First-principles data

CuAsSe (space group No. 62), Ge_{As} defect, site fraction 1/8 by r2SCAN+SOC (remark: doubtful: it includes the strain energy of another functional's geometry) → substitutional energy -0.2 eV
titanite-type CaGe₂O₅ (space group No. 15), C_{Ge} defect (6-fold site), site fraction 1/8 by PBEsol → substitutional energy 4.5 eV
D024 TiPt3 (space group P63/mmc), W substituting for Ti (site 1 of 2), 1 in 8 by r2SCAN → substitutional energy 3.0 eV
CrPd3Au2 (space group P2/m), Fe substituting for Cr, 1 in 4 by optPBE-vdW (remark: doubtful: it includes the strain energy of another functional's geometry) → substitutional energy 0.2 eV
tritin tetraoxide (Sn₃O₄) (space group No. 14), Br_{O} defect (site 1 of 2), site fraction 1/16 by rVV10 → substitutional energy 3.6 eV
ScInAl₂N₄ (scandium indium aluminum nitride) (space group No. 156), C_{N} defect (site 1 of 8), site fraction 1/32 by r2SCAN → substitutional energy 3.7 eV
In₃GaAl₄P₈ (indium gallium aluminum phosphide) (space group No. 156), Ge_{Al} defect (site 2 of 4), site fraction 1/12 by r2SCAN+D3(BJ) → substitutional energy 2.1 eV
Ti2PdZn (space group F-43m), In substituting for Zn, 1 in 8 by r2SCAN → substitutional energy -0.3 eV